intermetallic La2Mg15Ag2 (R-3m)
functional: r2SCAN
unscreened intraband plasma energy: 2.98 eV
minimum unscreened ħω_p over polarizations: 2.65 eV
lowest-energy plasmon: 10.37 eV
plasmonic quality factor −ε_1/ε_2 at 633 nm: 0.82
opaque-surface solar absorptance α_sol: 30 %
visible transmittance T_vis at a film thickness of 10 nm: 25 %

YHfGe (yttrium hafnium germanide) (I4/mmm)
functional: r2SCAN
unscreened intraband plasma energy: 3.42 eV
minimum unscreened ħω_p over polarizations: 2.68 eV
lowest-energy plasmon: 15.64 eV
opaque-surface solar absorptance α_sol: 51 %
visible transmittance T_vis at a film thickness of 10 nm: 30 %
hyperbolic spectral bandwidth Δ(ħω): 0.00 eV

intermetallic Nb2Fe3Ir (P63/mmc)
functional: r2SCAN
unscreened intraband plasma energy: 2.14 eV
lowest-energy plasmon: 20.58 eV
plasmonic quality factor −ε_1/ε_2 at 633 nm: 0.10
opaque-surface solar absorptance α_sol: 36 %
visible transmittance T_vis at a film thickness of 10 nm: 17 %
hyperbolic spectral bandwidth Δ(ħω): 0.00 eV

intermetallic HfFe2Al5 (I4/mmm)
functional: r2SCAN
unscreened intraband plasma energy: 3.54 eV
minimum unscreened ħω_p over polarizations: 2.50 eV
lowest-energy plasmon: 17.30 eV
opaque-surface solar absorptance α_sol: 43 %
visible transmittance T_vis at a film thickness of 10 nm: 19 %
hyperbolic spectral bandwidth Δ(ħω): 0.00 eV

intermetallic ZrNb4Mn5 (P4/mmm)
functional: r2SCAN
unscreened intraband plasma energy: 3.98 eV
minimum unscreened ħω_p over polarizations: 1.95 eV
lowest-energy plasmon: 19.77 eV
opaque-surface solar absorptance α_sol: 40 %
visible transmittance T_vis at a film thickness of 10 nm: 15 %
hyperbolic spectral bandwidth Δ(ħω): 0.00 eV

Mg4BiSbN (Cmcm)
functional: r2SCAN
unscreened intraband plasma energy: 3.07 eV
minimum unscreened ħω_p over polarizations: 2.66 eV
lowest-energy plasmon: 14.04 eV
opaque-surface solar absorptance α_sol: 59 %
visible transmittance T_vis at a film thickness of 10 nm: 60 %
hyperbolic spectral bandwidth Δ(ħω): 0.00 eV

intermetallic CaY2Ni4In2 (C2/m)
functional: r2SCAN
unscreened intraband plasma energy: 3.45 eV
minimum unscreened ħω_p over polarizations: 2.67 eV
lowest-energy plasmon: 12.51 eV
plasmonic quality factor −ε_1/ε_2 at 633 nm: 0.22
opaque-surface solar absorptance α_sol: 40 %
visible transmittance T_vis at a film thickness of 10 nm: 30 %

Al2CrS4 (aluminum chromium sulfide) (Fd-3m)
functional: r2SCAN
unscreened intraband plasma energy: 1.41 eV
lowest-energy plasmon: 1.11 eV
width of the transparent region above the plasmon frequency: 0.00 eV
opaque-surface solar absorptance α_sol: 77 %
visible transmittance T_vis at a film thickness of 10 nm: 85 %
average imaginary part of the interband relative permittivity (800–2500 nm): 3.2

intermetallic Sc2AgAl2 (P4/mbm)
functional: r2SCAN
unscreened intraband plasma energy: 3.21 eV
minimum unscreened ħω_p over polarizations: 2.94 eV
lowest-energy plasmon: 13.12 eV
plasmonic quality factor −ε_1/ε_2 at 633 nm: 0.05
opaque-surface solar absorptance α_sol: 43 %
visible transmittance T_vis at a film thickness of 10 nm: 27 %

Sc8NSe4S3 (R-3m)
functional: r2SCAN
unscreened intraband plasma energy: 2.74 eV
minimum unscreened ħω_p over polarizations: 1.97 eV
lowest-energy plasmon: 18.77 eV
plasmonic quality factor −ε_1/ε_2 at 633 nm: 0.33
opaque-surface solar absorptance α_sol: 51 %
visible transmittance T_vis at a film thickness of 10 nm: 57 %

intermetallic Ru5PtGa6 (Immm)
functional: r2SCAN
unscreened intraband plasma energy: 5.38 eV
minimum unscreened ħω_p over polarizations: 4.98 eV
lowest-energy plasmon: 19.75 eV
opaque-surface solar absorptance α_sol: 43 %
visible transmittance T_vis at a film thickness of 10 nm: 34 %
hyperbolic spectral bandwidth Δ(ħω): 0.00 eV

intermetallic LaAu4Sn6 (I-42m)
functional: r2SCAN
unscreened intraband plasma energy: 2.73 eV
minimum unscreened ħω_p over polarizations: 2.65 eV
lowest-energy plasmon: 11.59 eV
plasmonic quality factor −ε_1/ε_2 at 633 nm: 0.32
opaque-surface solar absorptance α_sol: 33 %
visible transmittance T_vis at a film thickness of 10 nm: 15 %

intermetallic Y3Rh8In (R3m)
functional: r2SCAN
unscreened intraband plasma energy: 3.16 eV
minimum unscreened ħω_p over polarizations: 2.90 eV
lowest-energy plasmon: 10.10 eV
plasmonic quality factor −ε_1/ε_2 at 633 nm: 0.49
opaque-surface solar absorptance α_sol: 33 %
visible transmittance T_vis at a film thickness of 10 nm: 19 %

SrNi4Ge4 (I4/m)
functional: r2SCAN
unscreened intraband plasma energy: 2.21 eV
minimum unscreened ħω_p over polarizations: 1.98 eV
lowest-energy plasmon: 14.90 eV
opaque-surface solar absorptance α_sol: 47 %
visible transmittance T_vis at a film thickness of 10 nm: 19 %
hyperbolic spectral bandwidth Δ(ħω): 0.00 eV

Zr2NbGe2 (zirconium niobium germanide) (P4/mbm)
functional: r2SCAN
unscreened intraband plasma energy: 3.49 eV
minimum unscreened ħω_p over polarizations: 3.27 eV
lowest-energy plasmon: 18.33 eV
opaque-surface solar absorptance α_sol: 48 %
visible transmittance T_vis at a film thickness of 10 nm: 29 %
hyperbolic spectral bandwidth Δ(ħω): 0.00 eV

intermetallic SrCa3Rh (Pm-3m)
functional: r2SCAN
unscreened intraband plasma energy: 3.28 eV
lowest-energy plasmon: 5.21 eV
plasmonic quality factor −ε_1/ε_2 at 633 nm: 0.48
opaque-surface solar absorptance α_sol: 43 %
visible transmittance T_vis at a film thickness of 10 nm: 44 %
average imaginary part of the interband relative permittivity (800–2500 nm): 22

YMg2Pd5 (I4/mmm)
functional: r2SCAN
unscreened intraband plasma energy: 4.46 eV
minimum unscreened ħω_p over polarizations: 4.24 eV
opaque-surface solar absorptance α_sol: 42 %
visible transmittance T_vis at a film thickness of 10 nm: 27 %
hyperbolic spectral bandwidth Δ(ħω): 0.00 eV
average imaginary part of the interband relative permittivity (800–2500 nm): 32

SrLa2Ag2Al7 (R-3m)
functional: r2SCAN
unscreened intraband plasma energy: 3.96 eV
minimum unscreened ħω_p over polarizations: 3.47 eV
lowest-energy plasmon: 12.73 eV
plasmonic quality factor −ε_1/ε_2 at 633 nm: 0.14
opaque-surface solar absorptance α_sol: 38 %
visible transmittance T_vis at a film thickness of 10 nm: 16 %

Y2In3Si (yttrium indium silicide) (Pmm2)
functional: r2SCAN
unscreened intraband plasma energy: 3.77 eV
minimum unscreened ħω_p over polarizations: 3.58 eV
lowest-energy plasmon: 13.09 eV
plasmonic quality factor −ε_1/ε_2 at 633 nm: 0.07
opaque-surface solar absorptance α_sol: 41 %
visible transmittance T_vis at a film thickness of 10 nm: 20 %

intermetallic LaYAg (Cmcm)
functional: r2SCAN
unscreened intraband plasma energy: 3.22 eV
minimum unscreened ħω_p over polarizations: 2.44 eV
lowest-energy plasmon: 6.02 eV
plasmonic quality factor −ε_1/ε_2 at 633 nm: 0.32
opaque-surface solar absorptance α_sol: 40 %
visible transmittance T_vis at a film thickness of 10 nm: 28 %

intermetallic Sc3NbRu4 (I4/mmm)
functional: r2SCAN
unscreened intraband plasma energy: 5.69 eV
minimum unscreened ħω_p over polarizations: 5.40 eV
lowest-energy plasmon: 11.42 eV
opaque-surface solar absorptance α_sol: 44 %
visible transmittance T_vis at a film thickness of 10 nm: 20 %
hyperbolic spectral bandwidth Δ(ħω): 0.00 eV

V4Ga2CN (P-3m1)
functional: r2SCAN
unscreened intraband plasma energy: 3.69 eV
minimum unscreened ħω_p over polarizations: 1.59 eV
lowest-energy plasmon: 17.80 eV
opaque-surface solar absorptance α_sol: 46 %
visible transmittance T_vis at a film thickness of 10 nm: 20 %
hyperbolic spectral bandwidth Δ(ħω): 0.00 eV

Ni2IrSb6 (nickel iridium antimonide) (P-31m)
functional: r2SCAN
unscreened intraband plasma energy: 3.15 eV
minimum unscreened ħω_p over polarizations: 2.54 eV
lowest-energy plasmon: 16.87 eV
opaque-surface solar absorptance α_sol: 41 %
visible transmittance T_vis at a film thickness of 10 nm: 9 %
hyperbolic spectral bandwidth Δ(ħω): 0.00 eV

Ba2LaRhO6 (Fm-3m)
functional: r2SCAN
unscreened intraband plasma energy: 1.60 eV
lowest-energy plasmon: 0.79 eV
width of the transparent region above the plasmon frequency: 0.50 eV
opaque-surface solar absorptance α_sol: 80 %
visible transmittance T_vis at a film thickness of 10 nm: 78 %
average imaginary part of the interband relative permittivity (800–2500 nm): 0.59

Ag3Zn2Al (Cmmm)
functional: r2SCAN
unscreened intraband plasma energy: 7.95 eV
minimum unscreened ħω_p over polarizations: 7.55 eV
lowest-energy plasmon: 11.22 eV
plasmonic quality factor −ε_1/ε_2 at 633 nm: 0.37
opaque-surface solar absorptance α_sol: 25 %
visible transmittance T_vis at a film thickness of 10 nm: 21 %

CoNi2AuN (cobalt nickel gold nitride) (P4/mmm)
functional: r2SCAN
unscreened intraband plasma energy: 3.55 eV
minimum unscreened ħω_p over polarizations: 3.13 eV
opaque-surface solar absorptance α_sol: 48 %
visible transmittance T_vis at a film thickness of 10 nm: 31 %
hyperbolic spectral bandwidth Δ(ħω): 0.00 eV
average imaginary part of the interband relative permittivity (800–2500 nm): 27

intermetallic TiV5Mo6 (Immm)
functional: r2SCAN
unscreened intraband plasma energy: 6.87 eV
minimum unscreened ħω_p over polarizations: 6.39 eV
lowest-energy plasmon: 11.23 eV
plasmonic quality factor −ε_1/ε_2 at 633 nm: 0.02
opaque-surface solar absorptance α_sol: 33 %
visible transmittance T_vis at a film thickness of 10 nm: 15 %

intermetallic LiMg2Pt5 (I4/mmm)
functional: r2SCAN
unscreened intraband plasma energy: 5.91 eV
minimum unscreened ħω_p over polarizations: 5.22 eV
lowest-energy plasmon: 19.24 eV
plasmonic quality factor −ε_1/ε_2 at 633 nm: 0.27
opaque-surface solar absorptance α_sol: 34 %
visible transmittance T_vis at a film thickness of 10 nm: 24 %

V2IrAl (F-43m)
functional: r2SCAN
unscreened intraband plasma energy: 3.17 eV
lowest-energy plasmon: 17.91 eV
opaque-surface solar absorptance α_sol: 49 %
visible transmittance T_vis at a film thickness of 10 nm: 14 %
average imaginary part of the interband relative permittivity (800–2500 nm): 9.0

intermetallic Sc4RuRh2Sn (R-3m)
functional: r2SCAN
unscreened intraband plasma energy: 4.11 eV
minimum unscreened ħω_p over polarizations: 3.85 eV
lowest-energy plasmon: 13.16 eV
opaque-surface solar absorptance α_sol: 43 %
visible transmittance T_vis at a film thickness of 10 nm: 40 %
hyperbolic spectral bandwidth Δ(ħω): 0.00 eV

YPd4Pt (C2/m)
functional: r2SCAN
unscreened intraband plasma energy: 4.40 eV
minimum unscreened ħω_p over polarizations: 3.79 eV
lowest-energy plasmon: 9.69 eV
plasmonic quality factor −ε_1/ε_2 at 633 nm: 0.17
opaque-surface solar absorptance α_sol: 39 %
visible transmittance T_vis at a film thickness of 10 nm: 22 %

Sc5GaGe2 (scandium gallium germanide) (I4/mcm)
functional: r2SCAN
unscreened intraband plasma energy: 1.76 eV
minimum unscreened ħω_p over polarizations: 1.66 eV
lowest-energy plasmon: 15.19 eV
plasmonic quality factor −ε_1/ε_2 at 633 nm: 0.02
opaque-surface solar absorptance α_sol: 48 %
visible transmittance T_vis at a film thickness of 10 nm: 36 %